F segregated at the fcc Ir Σ5 (310)[001] symmetric tilt GB, taking the place of iridium atoms, 4.28 solute atoms per square nanometre; r2SCAN + Landauer transport (remark: this method missed its lab check on pure metals' clean boundaries; the solute changed the boundary's structure; the functionals differ widely on the added resistance; may not be converged); specific resistance added to the clean boundary's: 0.084 fΩ m²; specific resistance: 0.873 fΩ m²; mean electron reflection probability: 64.1 %; Landauer conductance per area: 0.7341 ×10¹⁵ S/m²
Si on the Al site at the Σ5 (210)[001] symmetric tilt grain boundary of L1_2 Al$_{3}$Sc, solute coverage 2.68 atoms/nm²; r2SCAN + Landauer transport (remark: this method missed its lab check on pure metals' clean boundaries; may not be converged); specific resistance added to the clean boundary's: 0.24 fΩ m²; specific resistance: 1.77 fΩ m²; mean electron reflection probability: 50.5 %; Landauer conductance per area: 0.2847 ×10¹⁵ S/m²
W(001)/orthorhombic Hf$_{0.5}$Zr$_{0.5}$O$_{2}$/W(001) stack, model's only W atom bonded to seven W, one Hf and one O in the electrode in a stack; PBEsol on r2SCAN geometries (remark: atoms' shifts narrowly missed their lab check; one small model of the interface); initial-state W 4f binding-energy shift (relative to the mean line inside the electrode): 0.27 eV
reaction Rh(Me-amd)(CO)2(g) + 5/2 O3(g) → Rh(s) + CH3NC(CH3)NCH2(g) + 2 CO2(g) + 5/2 O2(g) + 1/2 H2O(g), Me-amd: N,N'-dimethylacetamidinate; ωB97M-V with measured sublimation enthalpies (remark: this method missed its lab check); reaction enthalpy at 298 K: -10.61 eV
bare TiN(100), reaction W(CO)6 → W(CO)5* + CO*, 1.16 nm² cell, gas at 10 Pa; transition-state theory on optB88-vdW//r2SCAN+rVV10 (remark: r2SCAN+rVV10 missed its lab check on sticking probabilities; the product can fall back, so it assumes a further step that takes 1 s); log10 of the net rate per site in s⁻¹, ignoring competing reactions (150 °C): 1.0; log10 of the net rate per site in s⁻¹, ignoring competing reactions (250 °C): -1.6; log10 of the net rate per site in s⁻¹, ignoring competing reactions (350 °C): -3.7; log10 of the net rate per site in s⁻¹, ignoring competing reactions (450 °C): -5.2
Y$_{3}$Al$_{5}$O$_{12}$ garnet, As atom occupying an O lattice site; DD-RSH-CAM (remark: an unsure finite-size correction; the host's gap may be too wide; this method missed its lab check); transition level above valence band (+5/+3): 3.52 eV; transition level below conduction band (+5/+3): 4.57 eV
reaction Fe(CO)$_{2}$(NO)$_{2}$⁺(g) → Fe(CO)$_{2}$(NO)(g) + NO⁺(g); ωB97M-V//ωB97X-D3(BJ) (remark: not checked against measurements; spin-contaminated); dissociation energy at 0 K: 3.33 eV
peroxide defect formed by hole self-trapping (charge state +2) in amorphous In-Ga-Zn-O (In:Ga:Zn = 3:1:1), on atoms within a few Å of an O site at the VBM, initially bonded to Ga (1.83 Å), Zn (2.03 Å) and In (2.10 Å); HISS (remark: a learned potential made the glass; not checked against measurements, and a related check on crystals missed; a single hole may be bound too weakly; one site in one model); effective correlation energy U: -0.34 eV
neutral V atom interacting with a neutral Tl atom in vacuum, best candidate found for the electronic ground state; scalar-relativistic r2SCAN; energy of the next electron configuration found above the lowest (2 Å apart): 0.57 eV; energy of the next electron configuration found above the lowest (2.2 Å apart): 0.60 eV; energy of the next electron configuration found above the lowest (2.4 Å apart): 0.47 eV
gas-phase oxidative addition Rh(MeCp) + Si2H6 → Rh(MeCp)(SiH3)2; ωB97X-D3(BJ); Hirshfeld charge on the Rh in the product: 0.23 e
initially bare α-Al$_{2}$O$_{3}$(0001) slab carrying 10.2 adsorbed HCl per nm², surface area of 1.37 nm² per cell; HSE06//r2SCAN+rVV10 (remark: a rebuilt layer, which a real surface needn't reach); highest occupied level of the slab's upper half (relative to vacuum): -8.87 eV; lowest unoccupied level of the slab's upper half (relative to vacuum): -2.07 eV
gas-phase dissociation AlMe2(CF3)⁻ → AlMe2⁻ + CF3; ωB97M-V//ωB97X-D3(BJ) (remark: not checked against measurements); dissociation energy at 0 K: 3.31 eV
aqueous conversion of [Co(C2H3N4)(H2O)5]⁺ (octahedral, quartet, ligand bound by 1 ring N) to [Co(C2H4N4)(OH)(H2O)4]⁺ (octahedral, quartet, ligand bound by 1 ring N, protonated at ring N), balanced by liquid water; ligand, in any protonation state: 3-amino-1,2,4-triazole; ωB97M-V/SMD//B3LYP-D4 with 12 explicit outer waters and a learned potential's vibrations (remark: not checked against measurements; unsure by about 10 kJ/mol); standard Gibbs energy change at 25 °C: 9.0 kJ/mol
amorphous 3:1:2 indium-gallium-zinc oxide, In atom (neighbours O at 2.04, 2.05, 2.14 and 2.18 Å; nearest metal Ga at 3.06 Å; 3.31 Å from the defect) at an O vacancy (charge +2; the missing O was bonded to 2 In and 1 Ga; nearest metals Ga at 2.4 Å, In at 2.6 Å, Ga at 3.2 Å, In at 3.3 Å and Zn at 3.4 Å); DFT (r2SCAN) (remark: not checked against measurements; a learned potential made the glass; without the cell's charged background, about 0.2 eV higher per unit of positive charge; with the core hole its sign may differ); initial-state In 1s binding-energy shift (relative to its element's mean in the defect-free film): 0.56 eV; initial-state In 1s binding-energy shift (relative to the same atom without the defect): 0.41 eV
amorphous 5:1:6 indium-gallium-zinc oxide, O atom (bonded to 2 In and 1 Zn; 2.85 Å from the defect) at an O vacancy holding one H (charge -1; as H on metal; the missing O was bonded to 1 In, 1 Ga and 1 Zn; nearest metals Ga at 1.6 Å, In at 2.2 Å, Zn at 2.9 Å, In at 3.3 Å and In at 3.5 Å); HSE06 on r2SCAN geometries (remark: such values missed their lab check; a learned potential made the glass; it may ionize in a larger cell; metals trap two of the electrons, and in HSE06 such forms are almost never as stable as charge +1); quadrupole coupling C_Q of ¹⁷O: 4.09 MHz
a-HfO$_{2}$ with an OH site density of 6.7 sites/nm², reaction O-[C3H9Si]* + Hf(NMe2)4 → O-Hf(NMe2)3* + [C3H9Si]NMe2 (Hf(NMe2)4 = tetrakis(dimethylamido)hafnium) at a full inhibitor layer of hexamethyldisilazane (bound by SiMe3(NHSiMe3) + H* → SiC3H9* + SiC3H11N; 2.5 per nm²), less one molecule per cell,, A = 1.19 nm² per cell; rev-vdW-DF2//r2SCAN+rVV10 (remark: not checked against measurements; from a constrained structure, not a true saddle; one patch of a glass that a learned potential made; other bonds change too); transition-state energy (relative to the separated reactants): 0.05 eV; activation barrier (from the adsorbed state): 0.96 eV